hexagonal PdMnAs in P6̄2m, hexagonal, double counting: fixed, kelvin: 600 / PBEsol+DMFT at 600 K with a fixed double counting, paramagnetic / DMFT gap in the paramagnetic phase: 0.0 eV / maximum single-axis long-lived local moment of the paramagnetic phase from DMFT: 3.7 Bohr magnetons / largest DMFT instantaneous on-site magnetic moment (z component): 3.84 Bohr magnetons
Fe3GaH in Pm-3m, double counting: fixed, kelvin: 600 / PBEsol+DMFT at 600 K with a fixed double counting, paramagnetic / DMFT gap in the paramagnetic phase: 0.0 eV / ratio of the DMFT effective mass to the band mass: 4.5 / electronic specific heat coefficient γ per formula unit from dynamical mean-field theory: 132.1 mJ/(mol K²) / maximum single-axis long-lived local moment of the paramagnetic phase from DMFT: 1.7 Bohr magnetons / largest DMFT instantaneous on-site magnetic moment (z component): 2.26 Bohr magnetons